First-principles data

Ru3CoRh2Al6 (Cmmm, #65), substitutional Ni impurity at the Co site, on 1 of 4 sublattice sites; DFT-HSE06; N(E) within ~0.4 eV of EF 0.268 states/eV per atom
Mg2In3MnS8 (R-3m); PBEsol+DMFT; maximum long-time d-shell magnetic moment in the paramagnetic phase 3.983 μB; instantaneous d-shell moment (maximum over sites) 4.106 μB
Ni15Sn4Sb (P4/mmm); SOGGA (remark: doubtful: the average over energy may be far from the value at the Fermi level itself, and can even change the other way); N(E) within ~0.4 eV of EF 0.669 states/eV per atom
GaAl2As3 (Pmn21, #31), (100) slab, thickness t = 10.0 Å; DFT (LDA); E_vac − E_VBM 5.26 eV
Cs2PbCl2At2 (I4/mmm), neutral Cs vacancy, 35-atom cell; DFT-r2SCAN; computed largest gap near EF 2.687 eV; computed energy of the lowest unoccupied state relative to the highest occupied state 0.000 eV
W3Te4, (10-11) film, about 14 Å thick, with S for the outermost Te; HSE12s; computed band gap 0.00 eV
Ni2AgCuAl6 (P3m1), neutral Al vacancy (next to 1 Ag, 6 Al and 4 Ni), 40-atom cell; SOGGA; N(E) within ~0.4 eV of EF 0.225 states/eV per atom
TiSi4C5 (Cm, #8); HSEsol; computed largest gap near EF 2.175 eV; computed energy of the lowest unoccupied state relative to the highest occupied state 2.175 eV
KGeF3 (P21/m, #11); DFT (LDA) (remark: doubtful); conduction-band effective mass 1.34 m_e
CdHg3Ge2Te8 (C2, #5); AM05; conduction-band effective mass 0.10 m_e
alpha-cobalt metal (P63/mmc, #194), substitutional Ge dopant, Ge doping level: 4.17%; PBEsol+DMFT; maximum long-time d-shell magnetic moment in the paramagnetic phase 0.658 μB; instantaneous d-shell moment (maximum over sites) 1.588 μB
cubic inverse perovskite Ca3GeO, substitutional Ba impurity at the Ca site, on 1 of 21 sublattice sites; DFT (LDA) (remark: doubtful: it includes the strain energy of another functional's geometry); energy of substitution 1.11 eV
Pd3ZnIn2 (P4/mmm, #123), substitutional Pt impurity at the Pd site (next to 4 In, 6 Pd and 4 Zn), on 1 of 12 sublattice sites; DFT-r2SCAN; lattice constant a 3.163 Å; lattice constant c 9.775 Å; mean distance between the dopant and its 14 nearest neighbours 2.927 Å; relative change in volume per atom 0.107 %
Zr6C2N, film, in (101) orientation,, thickness ≈ 10 Å, indexed as {301} in the underlying tetragonal cell, Ge substituted for the outermost C; DFT-PBEsol; average nearest-neighbor distance 2.302 Å; thickness between the outermost atoms 9.999 Å; substituent–host nearest-neighbor distance in the film 2.686 Å
PbGeN6Br2 (Pm, #6); DFT-HSE06 (remark: doubtful: it relaxed to a cell whose proportions differ from the given one's by over 8%); mean atomic volume 19.4 Å³ per atom
Mg2YPd4Al (R-3m), (10-10) surface, 6.5 Å film; rMS-RPBEl (remark: doubtful: it includes the strain energy of another functional's geometry); surface energy per unit area 1.27 J m⁻²
Zr4CN3 (P-3m1, #164), (11-20) slab, thickness t = 4.8 Å; DFT-HSE06; computed band gap 0.00 eV
LN-type zinc metatitanate, substitutional Pb impurity at the Ti site, on 1 of 8 sublattice sites; SG4; energy of substitution 6.98 eV
V4CrMn (P4/mmm, #123), (110) slab, thickness t = 4.1 Å; DFT-r2SCAN; E_vac − EF 4.63 eV
ZnIn2SSe3 (P1, #1), substitutional I impurity at the Se site (site 2 of 3), on 1 of 15 sublattice sites; DFT-r2SCAN; computed largest gap near EF 1.535 eV; computed energy of the lowest unoccupied state relative to the highest occupied state 0.000 eV
TiW2 (Fd-3m, #227); LAK; N(E) within ~0.4 eV of EF 0.437 states/eV per atom
La2Pd2PAsO2 (P4mm, #99); optB86b-vdW; N(E) within ~0.4 eV of EF 0.411 states/eV per atom
In6NPAs4 (Pm, #6), neutral vacancy on the In sublattice (site 5 of 6), 24-atom supercell, elemental reference states; DFT-r2SCAN; formation enthalpy 3.05 eV
Zn4Se2STe (I-42m); SevenNet-l3i5 (machine-learned potential); elastic stiffness coefficient c44 30.69 GPa; frequency of the highest optical mode at Γ in the computed cell 271.2 cm-1; E_mix (ref. Zn4Se3Te and Zn4S3Te, both I-42m) -1.939 meV per atom; polycrystalline Poisson's ratio ν (Hill average) 0.335; polycrystalline P-wave velocity 4.160 km/s; transverse wave speed cT in a polycrystalline solid 2.074 km/s
Pb5CdS6 (C2/m), (010) surface, 6.2 Å film; DFT-HSE06; electron affinity 4.21 eV
Mo2STe3 (Pmn21, #31); r²SCAN+rVV10; orientationally averaged effective hole mass (harmonic average) 1.570 m_e
La4Ni3Sb8 (Fmm2, #42), substitutional Cd impurity at the Sb site (site 3 of 3), on 1 of 16 sublattice sites; DFT-HSE06; energy of substitution 1.76 eV
Rb2KOCl (Cmcm, #63), (110) slab, thickness t = 7.9 Å; DFT-HSE06; average nearest-neighbor distance 2.703 Å; height difference between the highest and lowest nuclei in the film 6.609 Å; closest atom–atom distance 2.524 Å
AgCu (P4/mmm, #123), (110) slab, thickness t = 6.1 Å; SevenNet-l3i5 (machine-learned potential); surface energy per unit area 1.03 J m⁻²
Sc5SnBi4 (I4/m, #87), (110) slab, thickness t = 6.6 Å; DFT-r2SCAN; average nearest-neighbor distance 2.908 Å; height difference between the highest and lowest nuclei in the film 5.526 Å; closest atom–atom distance 2.830 Å
V3Ru4Ni (I4/mmm, #139); SevenNet-l3i5 (machine-learned potential); elastic stiffness coefficient c44 70.23 GPa; polycrystalline Poisson's ratio ν (Hill average) 0.379; polycrystalline P-wave velocity 5.824 km/s; transverse wave speed cT in a polycrystalline solid 2.570 km/s; Debye temperature ΘD from the average sound velocity 364.0 K
RhSbSe4, I substituting for Se (next to 1 Rh and 2 Sb) in a sheet, 1 in 24; DFT-r2SCAN; lattice constant a 3.759 Å; b lattice parameter 6.487 Å; thickness between the outermost atoms 3.500 Å; mean distance between the dopant and its 3 nearest neighbours 2.999 Å; relative change in area per atom 0.676 %